Simulation summary

| formula | symmetry | case | theory | remark | energy of cleavage [J/m2] |
|---|---|---|---|---|---|
| orthorhombic Ge2Si3C5 | Imm2, No. 44 | 2D sheet, number of layers: 1 | LDA | doubtful | 0.3 |
| rhombohedral HfPt2S6 | R-3, No. 148 | 2D sheet, 2-layer | vdW-DF3-opt1 | - | 0.3 |